## InAl$_7$P$_2$As$_6$ (Pm, no. 6)
DFT-r2SCAN results
formation energy: -0.62 eV per atom

## YbFCl (P4/nmm, no. 129), under an applied pressure of 3 GPa
MACE-MPA-0 (machine-learned potential) results
volume: 15.6 Å³ per atom

## Ta$_3$W$_2$Mo (Cmmm, no. 65)
EAM (force field) results
volume: 16.8 Å³ per atom

## K$_4$CdAs$_2$ (R-3m, no. 166)
DFT-r2SCAN results
elastic constant C33: 39.70 GPa
elastic constant C44: 4.76 GPa
Poisson's ratio (Hill average): 0.291
longitudinal speed of sound in a polycrystal: 3.209 km/s
transverse speed of sound in a polycrystal: 1.743 km/s
elastic Debye temperature: 171.6 K